Simulation summary

CuZr4P (P4/mcc), DFT-r2SCAN optimised crystal structure by PBEsol + Boltzmann transport with a constant relaxation time (remark: the same calculation in r2SCAN missed its lab check on Hall coefficients for a constant mean free path) -> ordinary Hall coefficient for B ∥ a and ω_cτ ≪ 1 at 295 K (R_H < 0 for electrons) -0.572 ×10⁻¹⁰ m³/C, weak-field ordinary Hall constant at 295 K for a c-axis field (positive if hole-like) 2.64 ×10⁻¹⁰ m³/C, directionally averaged low-field Hall coefficient R_0 at T = 295 K 0.497 ×10⁻¹⁰ m³/C
NiCaGe2 (Cmcm), r2SCAN-relaxed structure, c < a < b by r²SCAN + spin-orbit coupling + Boltzmann transport with a constant mean free path (remark: the same calculation in r2SCAN missed its lab check; a component's sign depends on the scattering that is assumed) -> ordinary Hall coefficient for B ∥ a and ω_cτ ≪ 1 at 295 K (R_H < 0 for electrons) 2.54 ×10⁻¹⁰ m³/C, ordinary low-field Hall coefficient R_H for B ∥ b at 295 K (negative for electrons) -0.835 ×10⁻¹⁰ m³/C, weak-field ordinary Hall constant at 295 K for a c-axis field (positive if hole-like) 2.13 ×10⁻¹⁰ m³/C, directionally averaged low-field Hall coefficient R_0 at T = 295 K 1.28 ×10⁻¹⁰ m³/C
TiAl3-type Pd3Ta by RPBE + Boltzmann transport with electron-phonon scattering (remark: the same calculation in r2SCAN missed its lab check on Hall coefficients for a constant mean free path) -> ordinary Hall coefficient for B ∥ a and ω_cτ ≪ 1 at 295 K (R_H < 0 for electrons) 4.29 ×10⁻¹⁰ m³/C, weak-field ordinary Hall constant at 295 K for a c-axis field (positive if hole-like) 3.54 ×10⁻¹⁰ m³/C, directionally averaged low-field Hall coefficient R_0 at T = 295 K 4.04 ×10⁻¹⁰ m³/C, phonon-limited Hall mobility at 295 K from direction-averaged transport coefficients 37 cm2/V·s
Ti4AlN3 MAX phase, DFT-r2SCAN optimised crystal structure by PBEsol + Boltzmann transport with a constant mean free path (remark: the same calculation in r2SCAN missed its lab check; a component's sign depends on the scattering that is assumed) -> ordinary Hall coefficient for B ∥ a and ω_cτ ≪ 1 at 295 K (R_H < 0 for electrons) 5.56 ×10⁻¹⁰ m³/C, weak-field ordinary Hall constant at 295 K for a c-axis field (positive if hole-like) -19.8 ×10⁻¹⁰ m³/C, directionally averaged low-field Hall coefficient R_0 at T = 295 K -2.90 ×10⁻¹⁰ m³/C
L12 Pt3Ag (Pm-3m), r2SCAN structure by HSE06 + Boltzmann transport with a constant mean free path (remark: the same calculation in r2SCAN missed its lab check) -> ordinary Hall coefficient for ω_cτ ≪ 1 at 295 K (R_H < 0 for electrons) -1.13 ×10⁻¹⁰ m³/C
Nb5Sr2O9 (P4/mmm), DFT-r2SCAN optimised crystal structure by LAK + Boltzmann transport with a constant mean free path (remark: the same calculation in r2SCAN missed its lab check; so anisotropic that a polycrystal's value can lie far from the mean) -> ordinary Hall coefficient for B ∥ a and ω_cτ ≪ 1 at 295 K (R_H < 0 for electrons) -2.85 ×10⁻¹⁰ m³/C, weak-field ordinary Hall constant at 295 K for a c-axis field (positive if hole-like) -4.32 ×10⁻¹⁰ m³/C, directionally averaged low-field Hall coefficient R_0 at T = 295 K -3.34 ×10⁻¹⁰ m³/C
Sn3NiHf5 (P63/mcm), DFT-r2SCAN optimised crystal structure by PBEsol + Boltzmann transport with a constant relaxation time (remark: the same calculation in r2SCAN missed its lab check on Hall coefficients for a constant mean free path; a component's sign depends on the scattering that is assumed; so anisotropic that a polycrystal's value can lie far from the mean) -> ordinary Hall coefficient for B ∥ a and ω_cτ ≪ 1 at 295 K (R_H < 0 for electrons) -1.69 ×10⁻¹⁰ m³/C, weak-field ordinary Hall constant at 295 K for a c-axis field (positive if hole-like) -6.54 ×10⁻¹⁰ m³/C, directionally averaged low-field Hall coefficient R_0 at T = 295 K -3.30 ×10⁻¹⁰ m³/C
Ta2N (P-3m1) by RPBE + Boltzmann transport with electron-phonon scattering (remark: the same calculation in r2SCAN missed its lab check on Hall coefficients for a constant mean free path) -> ordinary Hall coefficient for B ∥ a and ω_cτ ≪ 1 at 295 K (R_H < 0 for electrons) -1.03 ×10⁻¹⁰ m³/C, weak-field ordinary Hall constant at 295 K for a c-axis field (positive if hole-like) -0.896 ×10⁻¹⁰ m³/C, directionally averaged low-field Hall coefficient R_0 at T = 295 K -0.987 ×10⁻¹⁰ m³/C, phonon-limited Hall mobility at 295 K from direction-averaged transport coefficients 5.8 cm2/V·s